Computed values

At the ωB97M-V//ωB97X-D3(BJ) level, the unimolecular decomposition AlBr3(CO)⁻ → CO + AlBr3⁻ in vacuum (remark: not checked against measurements) shows a fragmentation energy at 0 K of 0.66 eV.

According to ωB97M-V//ωB97X-D3(BJ), the CFCl⁻ + H dissociation channel of isolated CHFCl⁻ (remark: not checked against measurements) has a fragmentation energy at 0 K of 3.33 eV.

At the ωB97M-V//ωB97X-D3(BJ) level, the gas-phase dissociation Mo(cod)(CO)2⁺ → Mo(CO)2⁺ + cod (cod: 1,5-cyclooctadiene) (remark: not checked against measurements; far from the other functionals) shows a fragmentation energy at 0 K of 3.28 eV.

At the ωB97M-V//ωB97X-D3(BJ) level, the gas-phase dissociation GaHMeCl⁺ → GaMeCl⁺ + H (remark: not checked against measurements) shows a fragmentation energy at 0 K of 0.48 eV.

At the ωB97M-V//ωB97X-D3(BJ) level, the gas-phase dissociation NC4H8⁺ (rearranged) → C4H7N⁺ (SMILES C1=NCCC1) + H (parent molecule: the neutral radical of the pyrrolidino ligand) (remark: not checked against measurements) shows a fragmentation energy at 0 K of 5.21 eV.

At the ωB97M-V//ωB97X-D3(BJ) level, the gas-phase dissociation YCl3(SMe2)⁺ → YCl2(SMe2) + Cl⁺ (remark: not checked against measurements) shows a fragmentation energy at 0 K of 9.43 eV.

According to ωB97M-V//ωB97X-D3(BJ), the gas-phase dissociation AlH2(NEtMe)⁻ → AlH2 + NEtMe⁻ (remark: not checked against measurements; the ion is at best metastable) has a fragmentation energy at 0 K of 3.36 eV.

According to ωB97M-V//ωB97X-D3(BJ), the gas-phase dissociation FeOBr⁻ → FeO⁻ + Br (remark: not checked against measurements; unsure, as CCSD(T) disagrees; spin-contaminated) has a fragmentation energy at 0 K of 4.52 eV.

According to ωB97M-V//ωB97X-D3(BJ), the dissociation of SiO⁺ into Si and O⁺ in the gas phase (remark: not checked against measurements; unsure, as CCSD(T) disagrees) has a fragmentation energy at 0 K of 10.54 eV.

According to ωB97M-V//ωB97X-D3(BJ), the gas-phase dissociation GeF4(NCMe)⁺ (in loosely held pieces) → GeF3(NCMe) + F⁺ (NCMe: acetonitrile) (remark: not checked against measurements) has a fragmentation energy at 0 K of 10.77 eV.

According to ωB97M-V//ωB97X-D3(BJ), the fragmentation of gaseous RuO3⁺ to RuO2⁺ and a neutral O atom (remark: not checked against measurements; unsure, as CCSD(T) disagrees; the double hybrid and the other functionals disagree) has a fragmentation energy at 0 K of 2.83 eV.

At the ωB97M-V//ωB97X-D3(BJ) level, the gas-phase dissociation Zr(vinyl)Cl3⁻ → Zr(vinyl)Cl2 + Cl⁻ (remark: not checked against measurements) shows a fragmentation energy at 0 K of 2.67 eV.